AgCo2InTe6 [P1] / r2SCAN+rVV10 / volumetric mass density: 6.87 g/cm3 / E_hull (compound itself excluded from the hull): 70 meV per atom / atomisation energy per atom: 3.26 eV per atom / N(EF): 0.18 per eV per atom